[GGA-PBEsol] cubic SnBaO₃ (Pm3̄m), +1% uniaxial strain along [111], other dimensions held: lowest ω_opt(Γ) (< 0 if imaginary) = 116.5 cm-1
[GGA-PBE] orthorhombic SnSi₃ (Fmm2), +1.5% biaxial strain in the (010) plane, other dimensions held: lowest ω_opt(Γ) (< 0 if imaginary) = 99.46 cm-1
[PET-MAD-S 1.6+D3(BJ) (machine-learned potential)] InGaS2 (Pm): lowest ω_opt(Γ) (< 0 if imaginary) = 55.50 cm-1
[PET-MAD-S 1.6 (machine-learned potential)] orthorhombic NbTaP₂ (Imm2), -3% biaxial strain in the (010) plane, other dimensions held: lowest ω_opt(Γ) (< 0 if imaginary) = 164.6 cm-1
[PBE+D3(BJ)] hexagonal GaInSe₂ (P6₃mc): lowest ω_opt(Γ) (< 0 if imaginary) = 18.88 cm-1
[PBEsol+D3(BJ)] tetragonal Al₂GaN₃ (I4̄m2): lowest ω_opt(Γ) (< 0 if imaginary) = 208.1 cm-1
[PET-OMat-S (machine-learned potential)] Sr2ZnWO6 (Fm-3m), at 2 GPa: lowest ω_opt(Γ) (< 0 if imaginary) = -141.1 cm-1
[GGA-PBEsol] Al3PAs2 (I-4m2): lowest ω_opt(Γ) (< 0 if imaginary) = 87.95 cm-1, average high-frequency dielectric constant = 9.120, isotropically averaged refractive index n(λ → ∞) = 3.020
[MACE-MPA-0 (machine-learned potential)] tetragonal In₄PAsSb₂ (I4̄): lowest ω_opt(Γ) (< 0 if imaginary) = 45.80 cm-1
[SevenNet-l3i5 (machine-learned potential)] Au2CoIn (P3m1): lowest ω_opt(Γ) (< 0 if imaginary) = 33.49 cm-1
[PET-OMat-S (machine-learned potential)] Zn5S4Te (I-4m2): lowest ω_opt(Γ) (< 0 if imaginary) = 47.40 cm-1
[GGA-PBE] 4H-SiC (P63mc), +2.4% uniaxial strain along [1-100]: lowest ω_opt(Γ) (< 0 if imaginary) = 188.7 cm-1
[GGA-PBE] V2SiN2S2 (P-6m2), -2.4% biaxial strain in the (0001) plane: lowest ω_opt(Γ) (< 0 if imaginary) = 108.4 cm-1
[SevenNet-l3i5 (machine-learned potential)] Ru2BSb (P21): lowest ω_opt(Γ) (< 0 if imaginary) = 76.25 cm-1
[PET-OMat-S (machine-learned potential)] FeNi3CuAl3 (P4mm): lowest ω_opt(Γ) (< 0 if imaginary) = 116.8 cm-1
[LDA] hexagonal MgNaP (P6₃mc), +1.5% biaxial strain in the (0001) plane: lowest ω_opt(Γ) (< 0 if imaginary) = 64.29 cm-1
[PET-OMat-S (machine-learned potential)] rhombohedral Ga₂CS (R3m), -1% uniaxial strain along [0001]: lowest ω_opt(Γ) (< 0 if imaginary) = 96.66 cm-1
[PET-OMAD-S (machine-learned potential)] NiPS₃, nanosheet, +3% biaxial strain in its plane: lowest ω_opt(Γ) (< 0 if imaginary) = 58.30 cm-1
[PET-MAD-S 1.6 (machine-learned potential)] hexagonal MoWN₂ (P6̄m2), -1% biaxial strain in the (0001) plane: lowest ω_opt(Γ) (< 0 if imaginary) = 97.78 cm-1
[SevenNet-l3i5 (machine-learned potential)] tetragonal GaBa₂SbO₆ (P4/mmm): lowest ω_opt(Γ) (< 0 if imaginary) = 40.93 cm-1
[GGA-PBE] C15 Pd₂Ca (Fd3̄m), at 1.5 GPa: lowest ω_opt(Γ) (< 0 if imaginary) = 64.82 cm-1
[GGA-PBEsol] hexagonal Zn₂Th (P6/mmm), +3.6% shear strain between [1-100] and [11-20]: lowest ω_opt(Γ) (< 0 if imaginary) = 110.7 cm-1
[GGA-PBE] CuPt-ordered GaInAs₂, +1.6% biaxial strain in the (0001) plane: lowest ω_opt(Γ) (< 0 if imaginary) = 49.85 cm-1
[GGA-PBEsol] Al3As2Sb (P3m1), +1% biaxial strain in the (0001) plane, other dimensions held: lowest ω_opt(Γ) (< 0 if imaginary) = 36.40 cm-1
[SevenNet-0 (machine-learned potential)] orthorhombic TaYO₄ (Pmn2₁): lowest ω_opt(Γ) (< 0 if imaginary) = 20.62 cm-1
[PBE+D3(BJ)] HfNCl (R-3m), +1.6% biaxial strain in the (0001) plane: lowest ω_opt(Γ) (< 0 if imaginary) = 106.6 cm-1, average high-frequency dielectric constant = 5.125
[GFN1-xTB (tight binding)] rhombohedral GaInPAs (R3m), +1.2% biaxial strain in the (0001) plane: lowest ω_opt(Γ) (< 0 if imaginary) = 37.69 cm-1
[PET-MAD-S 1.6 (machine-learned potential)] cubic SnK₂Br₆: lowest ω_opt(Γ) (< 0 if imaginary) = -30.92 cm-1
[GGA-PBEsol] hexagonal MoP (P6₃/mmc), +2% biaxial strain in the (0001) plane: lowest ω_opt(Γ) (< 0 if imaginary) = 175.8 cm-1
[SevenNet-l3i5 (machine-learned potential)] trigonal NbTiHfN₃ (P3m1): lowest ω_opt(Γ) (< 0 if imaginary) = 102.3 cm-1
[GGA-PBE] trigonal Sn₂ZnNi (P3̄m1): lowest ω_opt(Γ) (< 0 if imaginary) = 110.3 cm-1
[PET-OMAD-S (machine-learned potential)] orthorhombic MoTi (Cmmm), +2.25% shear strain between [100] and [010]: lowest ω_opt(Γ) (< 0 if imaginary) = 176.8 cm-1